## ZrPI, two-dimensional (2D) nanosheet, biaxial in-plane strain ε = +1%
DFT-LDA results
remark: doubtful
ionization potential (IP): 6.6 eV

## Sb2S3, sheet
GGA-PBE results
ionization potential (IP): 5.9 eV

## Sb2AsPSe8, sheet
HSE06@PBE results
ionization potential (IP): 5.6 eV

## Sn2ZnO3, two-dimensional (2D) nanosheet, biaxial in-plane strain ε = +2%
GGA-PBE results
ionization potential (IP): 5.1 eV

## Sc2SeTe2, two-dimensional (2D) nanosheet
PBEsol+SOC results
remark: doubtful
ionization potential (IP): 5.1 eV

## WMoS4, two-dimensional (2D) nanosheet
GGA-PBE results
ionization potential (IP): 5.7 eV

## SnO, sheet
GGA-PBEsol results
ionization potential (IP): 5.5 eV

## InBiSb4Se6Te3, two-dimensional (2D) nanosheet
r2SCAN+D4 results
remark: doubtful
ionization potential (IP): 5.5 eV

## Hf2TiS5Se, two-dimensional (2D) nanosheet
GGA-PBE results
ionization potential (IP): 5.9 eV

## WSTe, two-dimensional (2D) nanosheet
GGA-PBEsol results
remark: doubtful
ionization potential (IP): 4.0 eV

## Mo2S3Se, two-dimensional (2D) nanosheet, biaxial in-plane strain ε = -1%
GGA-PBEsol results
remark: doubtful
ionization potential (IP): 5.5 eV

## SnS, two-dimensional (2D) nanosheet
HSE06@PBE results
ionization potential (IP): 4.7 eV